Calculated properties

Calculations on a bilayer of α-In2Se3 (fourfold side down) sliding from AbBcA BaAcB to AbBcA CbBaC stacking (site order: bottom to top, uppercase = anion) with optB86b-vdW (remark: not checked against measurements; rough, as the gap is nearly or fully closed; a layer's own planes slip at some shifts, so it may keep its form only by symmetry) yield a change in the potential step ΔV = V(vacuum above) − V(vacuum below) of -30.0 mV and a switchable 2D polarization (half the absolute change in out-of-plane dipole moment per unit area) of 0.133 pC/m.